Simulation summary

| formula | space group | system | measured | theory | remark | result |
|---|---|---|---|---|---|---|
| antifluorite Mg₂C | - | - | - | DFT (LDA) | - | volume 12.8 Å³ per atom |
| ZrPtPdMg | F-43m | - | - | hybrid DFT (HSE06) | - | volume 17.2 Å³ per atom |
| Hg4SeS2Te | Pm | - | - | r2SCAN+D3(BJ)-ATM | - | formation energy -0.21 eV per atom |
| Rh₂Ni | Immm, orthorhombic | - | - | DFT (r2SCAN) | - | electron-phonon coupling constant λ 0.410; electrons' mean free path at 300 K 4.361 nm |
| epsilon1-Cu3Ge | Pmmn | -1% uniaxial strain along [001] | - | vdW-DF3-opt1 | - | density of states within about 0.2 eV of the Fermi level 0.271 states/eV per atom; energy relative to the unstrained cell 0.471 meV/atom; uniaxial stress, positive in tension -0.995 GPa |
| Sr2SiO4 | P21/m | at 4 GPa | - | DFT (PBEsol) | without LO-TO splitting | highest zone-center phonon frequency 928 cm⁻¹ |
| CsSrH2F | P4/mmm | +1% biaxial strain in the (001) plane | - | CHGNet 0.3.0 (machine-learned potential) | - | volume 23.6 Å³ per atom |
| Ga₂Ti₆C | P4/mmm, tetragonal | - | - | HSE12s | - | theoretical band gap 0.00 eV |
| Pd₃Hf | Pm3̄m, cubic | - | - | HSEsol | without LO-TO splitting | highest zone-center phonon frequency 210 cm⁻¹ |
| Ag₄IClBr₂ | I4̄, tetragonal | - | - | HISS | - | bulk modulus 29 GPa |
| CuSrO₆I | P312, trigonal | - | - | DFT (PBEsol) | doubtful | hole mass (harmonic mean over directions) 3.801 m_e |
| Li₂CaBaP₂ | P3̄m1, trigonal | - | - | DFT (r2SCAN) | - | lowest optical phonon at the zone centre (negative if imaginary) 82.88 cm⁻¹; mean lattice thermal conductivity at 300 K 1.605 W/(m K); lattice thermal conductivity across the c axis at 300 K 1.901 W/(m K); lattice thermal conductivity along the c axis at 300 K 1.014 W/(m K); mean lattice thermal conductivity at 300 K with a single isotope of each element 1.619 W/(m K) |
| NaK₂AsBr₂Cl₄ | I4/mmm, tetragonal | - | - | hybrid DFT (HSE06) | - | formation energy -1.39 eV per atom |
| Zn₂Ge₂P₂SbAs | P1, triclinic | - | - | DFT (LDA) | - | volume 22.0 Å³ per atom |
| xenotime-type ScAsO₄ | - | - | - | PBEsol+U | - | theoretical smallest direct gap 3.924 eV |
| ZrHfY₂Sb₂ | Immm, orthorhombic | - | - | SevenNet-0 (machine-learned potential) | - | highest zone-centre vibration of the computed cell 156.8 cm⁻¹; energy of mixing from YZrSb and YHfSb in the I4/mmm structure -0.837 meV/atom |
| CsIF | I4/mmm, tetragonal | - | - | DFT (LDA) | - | volume 30.5 Å³ per atom |
| BeO | P42/mnm | +1.5% uniaxial strain along [100] | unstrained BeO (bromellite, P63mc): highest zone-centre phonon = 1097 cm⁻¹ (Raman) | DFT (r2SCAN) | without LO-TO splitting | highest zone-center phonon frequency 993 cm⁻¹ |
| MoTiSSe₃ | P3m1, trigonal | - | - | rVV10 | without LO-TO splitting | highest zone-center phonon frequency 359 cm⁻¹ |
| Pt₂Nb | Immm, orthorhombic | at the lattice parameters of NbCo₂ | - | DFT (PBEsol) | - | lowest optical phonon at the zone centre (negative if imaginary) 179.8 cm⁻¹ |
| MoTaNbC3 | P4mm | - | - | DFT (PBEsol) | - | density of states within about 0.4 eV of the Fermi level 0.440 states/eV per atom; shear modulus (Hill average) 195.5 GPa; Young's modulus (Hill average) 492.2 GPa; elastic constant C11 601.5 GPa; elastic constant C12 289.7 GPa; elastic constant C13 129.0 GPa |
| CaF2-type Al₂Pt | - | [001] axis strained uniaxially by -2.4% | - | PET-OMAD-S (machine-learned potential) | without LO-TO splitting | highest zone-center phonon frequency 319 cm⁻¹ |
| BAl₄N₂As₃ | I4̄m2, tetragonal | - | - | hybrid DFT (HSE06) | - | lowest optical phonon at the zone centre (negative if imaginary) 87.82 cm⁻¹ |
| RuCrZrTa | P4mm, tetragonal | - | - | WC | - | density of states within about 0.2 eV of the Fermi level 0.739 states/eV per atom; mean Fermi velocity 3.787 10⁵ m/s; spin polarisation near the Fermi level -9.94 %; largest spin moment on one atom 0.563 μB |